Simulation summary

| formula | space group | method | states at the Fermi level [per eV per atom] |
|---|---|---|---|
| orthorhombic Sc3Zn4Ga4 | No. 71 | DFT-r2SCAN | 0.45 |
| tetragonal ordered Ba0.25Sr0.75In | No. 123 | DFT-r2SCAN | 0.46 |